Computed values

Calculations on the (100) surface of USiSe [I4/mmm] (7.7 Å film) with r2SCAN yield a vacuum work function of 4.24 eV.
Calculations on TaNbVGe2 [Pmc2_1, #26] with r2SCAN yield an atomic volume of 15.8 Å^3/atom.